{"compound": "Ni5Al2", "space_group": "R-3m, rhombohedral", "method": "GGA-PBEsol", "remark": "without LO-TO splitting", "maximum zone-center phonon frequency (no LO-TO splitting) [cm^-1]": 362}
{"compound": "GeSi10C", "space_group": "P3m1, trigonal", "system": "ε_biax = -3% in the (0001) plane, all other strains zero", "method": "GFN1-xTB (tight binding)", "remark": "without LO-TO splitting", "maximum zone-center phonon frequency (no LO-TO splitting) [cm^-1]": 656}